{"formula": "57R-silicon carbide", "experiment": "SiC (3C (zincblende), F-43m): zone-centre LO phonon = 974 cm⁻¹ (inelastic X-ray scattering)", "xc": "r²SCAN", "wavenumber ν̃ of the most intense IR line [cm^-1]": 800, "maximum IR mode intensity [km/mol]": 1641, "total IR intensity [km/mol]": 2584, "maximum polar-mode LO frequency ωLO [cm^-1]": 978}
{"formula": "chalcopyrite ZnGeP2", "sg": "I-42d", "case": "electrons", "xc": "HSE06 + spin-orbit coupling", "Seebeck coefficient at 900 K and a carrier concentration of 1e+18 cm⁻³ [uV/K]": -683, "Seebeck coefficient at 900 K and a carrier concentration of 1e+19 cm⁻³ [uV/K]": -486, "Seebeck coefficient at 900 K and a carrier concentration of 1e+20 cm⁻³ [uV/K]": -296, "Seebeck coefficient at 900 K and a carrier concentration of 1e+21 cm⁻³ [uV/K]": -144}
{"formula": "zinc hydroxyfluoride (Zn(OH)F)", "sg": "Pnma, No. 62", "xc": "r²SCAN", "electron–LO-phonon coupling constant αe": 2.43, "electron polaron binding energy Ep [meV]": 140, "polaron effective mass m*p (electron) [mₑ]": 0.66, "hole–LO-phonon Fröhlich coupling αh": 6.00, "mean LO phonon frequency ωLO [meV]": 56}
{"formula": "VPP ((VO)2P2O7)", "sg": "Pbcn, No. 60", "case": "calculated at 300 K", "xc": "r²SCAN+U", "third-order force as a percentage of the second-order force for classical thermal displacements": 13, "percent of heat-carrying phonon scattering due to four-phonon processes": 9, "tunnelling contribution as a percentage of thermal conductivity": 8}
{"formula": "BaSrAuSb", "sg": "F-43m", "case": "electrons", "xc": "HSE06 + spin-orbit coupling", "(PF/τ)_max (300 K) [×10¹⁰ W/(m K² s)]": 23, "(PF/τ)_max (600 K) [×10¹⁰ W/(m K² s)]": 72, "(PF/τ)_max (900 K) [×10¹⁰ W/(m K² s)]": 120}
{"formula": "Sc2IrO6", "sg": "P42/mnm", "xc": "r²SCAN", "mean coefficient of linear thermal expansion at 100 K [×10⁻⁶ K⁻¹]": 0.7, "mean coefficient of linear thermal expansion at 200 K [×10⁻⁶ K⁻¹]": 2.9, "mean coefficient of linear thermal expansion at room temperature [×10⁻⁶ K⁻¹]": 4.3, "mean coefficient of linear thermal expansion at 400 K [×10⁻⁶ K⁻¹]": 5.1, "mean coefficient of linear thermal expansion at 500 K [×10⁻⁶ K⁻¹]": 5.5, "mean coefficient of linear thermal expansion at 700 K [×10⁻⁶ K⁻¹]": 5.9}
{"formula": "CsLuCdTe3 (cesium lutetium cadmium telluride)", "sg": "Cmcm, No. 63", "xc": "r²SCAN+rVV10 and r²SCAN", "mean LO phonon frequency ωLO [meV]": 16}
{"formula": "hexagonal lanthanum chloride", "sg": "P63/m, No. 176", "case": "electron carriers", "xc": "r²SCAN + spin-orbit coupling", "remark": "The electrons are so heavy that they may hop rather than move in bands, which the calculation assumes", "Seebeck coefficient at 900 K and a carrier concentration of 1e+18 cm⁻³ [uV/K]": -940, "Seebeck coefficient at 900 K and a carrier concentration of 1e+19 cm⁻³ [uV/K]": -742, "Seebeck coefficient at 900 K and a carrier concentration of 1e+20 cm⁻³ [uV/K]": -543, "Seebeck coefficient at 900 K and a carrier concentration of 1e+21 cm⁻³ [uV/K]": -344}
{"formula": "AgPtTeO6", "sg": "C2/c", "xc": "r²SCAN", "averaged Ag self-IFC [N/m]": 126, "averaged Pt self-IFC [N/m]": 698, "averaged Te self-IFC [N/m]": 589, "averaged O self-IFC [N/m]": 228}
{"formula": "YCo2Si2 (yttrium cobalt silicide)", "sg": "I4/mmm, No. 139", "xc": "r²SCAN", "electron–phonon coupling constant λ": 0.17, "share of the total EPC constant due to the three lowest-frequency phonon branches [%]": 28, "Tc [K]": 0.00, "superconducting Tc from anisotropic theory [K]": 0.00, "renormalized Sommerfeld coefficient γ0(1 + λep) [mJ/(K² mol of formula units)]": 5.8, "density of states at the Fermi level for both spins [per eV per atom]": 0.42}
{"formula": "Mn2C (manganese carbide)", "sg": "Pnnm, No. 58", "xc": "r²SCAN", "average vibrational frequency of the manganese atoms [cm^-1]": 232, "average vibrational frequency of the carbon atoms [cm^-1]": 557}
{"formula": "IrGeP", "sg": "Pmn21, No. 31", "xc": "HSE06 + spin-orbit coupling", "intrinsic electron or hole concentration at room temperature [cm^-3]": 1.3e+15, "intrinsic electron or hole concentration at 600 K [cm^-3]": 4.2e+17, "intrinsic electron or hole concentration at 900 K [cm^-3]": 4.8e+18}